compound	symmetry	theory	result
TiRh2Ga	P4/mmm	DFT-PBEsol	resistivity times mean free path, ρλ (mean over directions) 9.398 10⁻¹⁶ Ω m²; resistivity times mean free path, ρλ (in the basal plane) 11.23 10⁻¹⁶ Ω m²; resistivity times mean free path, ρλ (along c) 7.089 10⁻¹⁶ Ω m²; Poisson's ratio (Hill average) 0.341; longitudinal speed of sound in a polycrystal 5.701 km/s; transverse speed of sound in a polycrystal 2.802 km/s
NbCo2B2	Fmmm	r2SCAN+rVV10	volume 9.5 Å³/atom